First-principles data

unmodified aluminum (111), ordered monolayer of the carboxylic acid C8H8O2 (R-COOH → RCOO* + ½ H2, R = benzyl), 4.84 molecules per nm², 2 per cell | rev-vdW-DF2 | number of adsorbate–surface bonds averaged over the molecules 2 per molecule | mean bonding distance between oxygen in the molecule and aluminum in the surface 1.94 angstrom
bare Ta(110), surface Ta atom (bonded to 10 Ta, and to O of the adsorbate; 0.1 Å above the adsorbate-free surface's top heavy atom; one of 7 alike) beside reacted RuO4 (split into ORu (on Ta) and 3 × O (on Ta)), coverage 0.81 per nm² | PBEsol ΔSCF on r2SCAN+rVV10 geometries (remark: its lab check passed, but had no case like this; other products may be lower) | Ta 4f7/2 BE (vs. EF, one-point calibration to experiment) 22.25 eV | Ta 4f7/2 binding energy shift relative to the substrate peak 0.69 eV
hexagonal La2O3, Ge_La, charge 0, spin 1/2, about C3v symmetry, nucleus: O with 5 La at 2.39 to 2.84 Å, 3.39 Å from the atom with the most spin, mean of 3 alike | r2SCAN on HSE06 geometries (remark: this charge is never the stable one) | e²qQ/h for ¹⁷O 1.35 MHz | Voronoi atomic spin population ρ 0.015 electrons
amorphous Ga-Zn oxide (Ga:Zn = 1:2), Ga atom (bonded to 4 O; 3.47 Å from the defect) at an O vacancy holding one H (charge +1; as H on metal; the missing O was bonded to 1 Ga and 2 Zn; nearest metals Ga at 1.7 Å, Zn at 2.0 Å, Zn at 2.1 Å, Ga at 3.0 Å and Zn at 3.4 Å) | LAK on r2SCAN geometries (remark: such values missed their lab check; a learned potential made the glass) | ⁷¹Ga quadrupole coupling constant (C_Q) 8.4 MHz